First-principles data

At the r²SCAN+rVV10 level, partially I-substituted Si(111):H (one H per top Si atom, 2.6 H nm⁻² exchanged for I) (1.15 nm² cell) (remark: this method missed its lab check on level shifts) shows a vacuum level offset between the modified and unmodified surfaces (modified minus unmodified), referenced to the bulk-like region of the slab of 0.39 eV.

At the DD-PBE0 on HSE06 geometries level, the point defect F_i in zinc-blende GeSi (an ordered alloy, charge 0, spin 1/2, about Cs symmetry, nucleus: Ge with 1 F at 2.20 Å and 3 Si at 2.36 Å, with the most spin) (remark: this charge is never the stable one) shows a Voronoi atomic spin population ρ of 0.268 electrons.

According to PBE0-D3(BJ), the gas-phase reaction AlH2(OiPr) → AlH + iPrOH (remark: not checked against measurements) has a HTS − H_reactants at 298 K, single step of 280.2 kJ/mol and a single-step entropy of activation, ΔS‡, at 298 K and 1 bar of 7 J/(mol K).

At the r²SCAN+rVV10 level, HfO2, tetragonal, S.G. P42/nmc, cation sites 6.25% Lu and 6.25% Ta (stress-free, one quasi-random Hf28Lu2Ta2O64 cell) (remark: not checked against measurements; the tetragonal cell is distorted, and is tetragonal only on average) shows a minimum pseudocubic lattice parameter of 5.063 angstrom, an intermediate pseudo-cubic cell parameter of 5.065 angstrom and a longest pseudocubic lattice parameter of 5.182 angstrom.

At the rev-vdW-DF2 level, PF adsorbed on the Mo/N-terminated (001) surface of β-Mo2N (remark: this method missed its lab check; some starts fell apart, so it may be short-lived) shows a formation energy relative to HF(g), PH3(g) and H2(g) of -2.78 eV.

According to r²SCAN ΔSCF, P_N-V_N in wurtzite GaN (charge +3, atom: Ga with 2 N at 1.85 Å and 1 P at 2.17 Å, 2.2 Å from the defect) (remark: such values missed their lab check, which had only other elements) has a Ga 2p core-level binding energy shift from the defect-free crystal of 1.73 eV, an initial-state component of the gallium 2p XPS chemical shift, referenced to the defect-free host of 2.14 eV and a final-state contribution to the Ga 2p core-level shift relative to the perfect crystal of -0.41 eV.

According to LC-ωPBE-D3(BJ)/SMD//B3LYP-D4, the aqueous cleavage of the Si-Si bond of Si(OH)3-SiH3 (a cluster model of silicon) by HF (6 further explicit waters, etchant at 1 mol/L, an alternative to the lowest path found, associative path) (remark: this method missed its lab check) has a Gibbs free energy barrier at 25 °C (largest rise from the reactants or any preceding minimum) of 94.1 kJ/mol.

According to r²SCAN on r²SCAN+rVV10 geometries, an N atom (in C8H25N4Zr; bonded to H, 2 C and Zr; donating an H bond to O) of reacted Zr(NMe2)4 (turned into C8H25N4Zr (with H from the slab, on Hf and O)) on amorphous HfO2 bearing 6.7 OH groups per square nanometer (coverage 0.84 per nm²) (remark: one small patch, and a learned potential made the glass; other products may be lower) has a Bader effective charge of nitrogen in the ground state of -1.25 e, a net Bader charge of the core-ionized nitrogen atom, core-hole charge included of -1.22 e and a Bader electron gain ΔN of the adsorbate in response to core ionization (overestimates the transferred charge) of 0.13.